First-principles data

Q: What does r²SCAN give for a Ca dopant on a La site in hexagonal La$_2$O$_3$ (space group P$\bar{3}$m1, #164) (remark: this charge state isn't settled)?
A: The Bader charge on Ca for defect charge state q = +2 is 1.58 e.

Task: estimate the r2SCAN+rVV10 result for a Ca dopant on a Cd site in hexagonal CdSe.
Answer: Bader charge on Ca for defect charge state q = 0 1.49 e